Calculated properties

Within GGA-PBE, LiAuSe2 (lithium gold selenide) (#15) is found to have a V/N of 21.7 A^3/atom.
Hg4Te3Se (P-43m) was studied in revPBE+D3(BJ), where its V/N equals 33.5 A^3/atom.
Within DFT-LDA, Ge2BiGaS5 (P3m1) is found to have a theoretical bandgap of 0.34 eV.
rock salt AgCl (ε_[001] = +1.5%, uniaxial) was studied in r²SCAN, where its lowest zone-center optical phonon frequency (negative if imaginary) equals 96.27 cm⁻¹ and its one-third of the trace of the high-frequency dielectric tensor equals 4.508. As measured, unstrained AgCl (NaCl type, Fm-3m) has an electronic permittivity of 4 (infrared reflectivity oscillator fit).
Within GGA-PBE, Hg4Zn4S7Se (#156) (ε_[0001] = -1.5%, uniaxial) is found to have a V/N of 23.7 A^3/atom.
MgAl2O4 (Cmcm) was studied in MACE-MPA-0 (machine-learned potential), where its energy relative to the R3m phase equals 60.15 meV per atom.
Within GGA-PBEsol, YFeBC (#99) is found to have a calculated density of 5.848 g cm⁻³, a mean nearest-neighbour (NN) spacing of 1.901 Å, a cell parameter a of 3.519 Å, a lattice constant c of 7.684 Å and a mean distance between the Y site and its first-shell neighbors of 2.670 Å.
Within MACE-MPA-0 (machine-learned potential), Ti2Mo4Co7 intermetallic (#160) is found to have a bulk elastic modulus of 202 GPa.
BeZnS2 (beryllium zinc sulfide) (#156) ((0001) in-plane biaxial strain of -3%) was studied in GW (G0W0 from PBE), where its theoretical bandgap equals 4.09 eV.
Within MS2, a 2D sheet of TaMoSe4 (tantalum molybdenum selenide) is found to have a density of states N(E) averaged over approximately EF ± 0.2 eV of 0.569 states/eV per atom.
Within GGA-PBE, Sc4InAl3N8 (scandium indium aluminum nitride) (#12) is found to have a bulk elastic modulus of 200 GPa.
Within SevenNet-l3i5+D3(BJ) (machine-learned potential), NaInBr4 (sodium indium bromide) (#156) (remark: without LO-TO splitting) is found to have a maximum zone-center phonon frequency (no LO-TO splitting) of 184 cm⁻¹.
Within GGA-PBEsol, Ni3Cu4 intermetallic (#12) (ε_[010] = +0.5%, uniaxial) is found to have a magnetic moment of 0.03 μB per atom.
WMo intermetallic (#65) (shear strain of +3% between the [100] and [001] directions) was studied in GGA-PBEsol, where its density of states N(E) averaged over approximately EF ± 0.2 eV equals 0.542 states/eV per atom, its elastic strain energy equals 5.684 meV per atom and its shearing stress (τ) equals 3.916 GPa.
Within MACE-MPA-0 (machine-learned potential), a sheet of WPI (+3% biaxial strain in its plane) is found to have a lowest zone-center optical phonon frequency (negative if imaginary) of 82.91 cm⁻¹.
Within GGA-PBE, ScPd3 intermetallic (#221) (constrained to the LaPd3 lattice) (remark: doubtful) is found to have a density of states N(E) averaged over approximately EF ± 0.2 eV of 0.622 states/eV per atom.